DFT results

Task: estimate the DFT-LDA result for Hf2ZrV2Se10 (C2/m) (remark: doubtful: it includes the strain energy of another functional's geometry).
Answer: ΔEf -1.06 eV per atom

Task: estimate the DFT-LDA result for TaV2Si6 (C222) (remark: doubtful: it includes the strain energy of another functional's geometry).
Answer: ΔEf -0.54 eV per atom

Q: What does GGA-PBEsol give for Tl2HgSnTe4 (I-42m)?
A: The ΔEf is -0.21 eV per atom.

Task: estimate the r2SCAN meta-GGA result for BaNa4As2 (R-3m).
Answer: ΔEf -0.76 eV per atom

Q: What does PET-MAD-S 1.6 (machine-learned potential) give for SrAu2AgZn2 (P-3m1)?
A: The ΔEf is -0.45 eV per atom.

Task: estimate the AM05 result for Mn3B2 (P4/mbm) (remark: doubtful: it includes the strain energy of another functional's geometry).
Answer: ΔEf -0.47 eV per atom

Task: estimate the HSE06+D3(BJ) result for a sheet of InSb2Se (R3m) (1 monolayer) (remark: doubtful: it includes the strain energy of another functional's geometry).
Answer: ΔEf -0.03 eV per atom

Q: What does BEEF-vdW give for Zn2Au3Sr (P6/mmm) (remark: doubtful: it includes the strain energy of another functional's geometry)?
A: The ΔEf is -0.41 eV per atom.

Q: What does SCAN+rVV10 give for Sc2Mg3SiO8 (Cm) (remark: doubtful: it includes the strain energy of another functional's geometry)?
A: The ΔEf is -3.36 eV per atom.

Task: estimate the r2SCAN meta-GGA result for scheelite NbYO4.
Answer: ΔEf -3.52 eV per atom

Task: estimate the BEEF-vdW result for Ti3Se3S2Te (Cm).
Answer: ΔEf -1.12 eV per atom

Task: estimate the GGA-PBEsol result for Au3BaGe (I4mm).
Answer: ΔEf -0.51 eV per atom

Task: estimate the BEEF-vdW result for PtTiSi2 (Pmn2_1) (remark: doubtful: it includes the strain energy of another functional's geometry).
Answer: ΔEf -0.52 eV per atom

Task: estimate the HSE06 hybrid DFT result for TaZr7C4 (P3m1).
Answer: ΔEf -0.71 eV per atom

Q: What does r2SCAN-L give for KBr3 (P-1) (remark: doubtful: it includes the strain energy of another functional's geometry)?
A: The ΔEf is -1.11 eV per atom.

Q: What does HSE06 hybrid DFT give for RhLaGe2 (Cmcm) (remark: doubtful: it includes the strain energy of another functional's geometry)?
A: The ΔEf is -1.02 eV per atom.

Task: estimate the PET-OMat-S (machine-learned potential) result for Al3Fe4Mn (P4/mmm).
Answer: ΔEf -0.25 eV per atom

Task: estimate the GGA-PBEsol result for AlTaSi (P3_212).
Answer: ΔEf -0.39 eV per atom

Task: estimate the TPSS result for BiSnBa2O6 (Fm-3m).
Answer: ΔEf -2.07 eV per atom

Task: estimate the MACE-MPA-0 (machine-learned potential) result for LuY3Ca2O8 (Cm).
Answer: ΔEf -3.49 eV per atom

Task: estimate the PET-OMAD-S (machine-learned potential) result for NbHfSe3Te (Pm) (remark: doubtful: it includes the strain energy of another functional's geometry).
Answer: ΔEf -0.94 eV per atom

Task: estimate the GGA-PBEsol result for NbTl2CsTeSe3 (Cm).
Answer: ΔEf -0.65 eV per atom

Task: estimate the SevenNet-l3i5 (machine-learned potential) result for Al2Ti6C (Fm-3m).
Answer: ΔEf -0.51 eV per atom

Q: What does r2SCAN meta-GGA give for Li5Lu (C2/m)?
A: The ΔEf is 0.11 eV per atom.